## In-substituted rutile TiO<sub>2</sub> with interstitial hydrogen (16-f.u. supercell, 1 In_Ti, 1 H_i), space group P1, lowest-energy configuration sampled, fully relaxed at zero pressure, a ≤ b in the parent rutile frame
PBEsol on r2SCAN+rVV10 geometries results
remark: not checked against measurements; the rutile cell can't hold a distortion that may lower it
average BEC of Ti along a: 5.95 e
⟨Z*<sub>bb</sub>⟩ of Ti: 6.04 e
Born effective charge along c averaged over all Ti ions: 7.35 e
average BEC of In along a: 3.88 e
⟨Z*<sub>bb</sub>⟩ of In: 3.94 e
Born effective charge along c averaged over all In ions: 3.92 e

## coherent periodic TiO<sub>2</sub>/GeO<sub>2</sub> multilayer in the anatase structure with (001)-oriented layers, alternating 2 and 1 cation layers, stress-free, space group C2/c, axes of the ideal anatase cell with a ≤ b
PBEsol on r2SCAN+rVV10 geometries results
remark: not checked against measurements
average BEC of Ti along a: 6.20 e
⟨Z*<sub>bb</sub>⟩ of Ti: 6.20 e
Born effective charge along c averaged over all Ti ions: 5.17 e
average BEC of Ge along a: 4.22 e
⟨Z*<sub>bb</sub>⟩ of Ge: 4.22 e
Born effective charge along c averaged over all Ge ions: 4.61 e